According to r²SCAN+rVV10, the band of the O-H stretch of OH bonded to Hf and Si (one mode per cell) at the reacting site after the step Hf-O-H* + GaMe3 → Hf-O-GaMe2* + CH4 (earlier: HfCl4 binds at O-H and loses Cl as HCl, then H2O replaces the grafted group's Cl with OH, releasing HCl (three times)) on alpha-cristobalite SiO$_{2}$ (101) surface carrying 4.9 × 10¹⁴ single silanols/cm² (1.6 nm² cell) (remark: the product may have lower forms) has a mean length of the stretching bonds of 0.972 Å and a Cartesian force constant between the bond's two atoms (along the bond) of 45.0 eV/Å².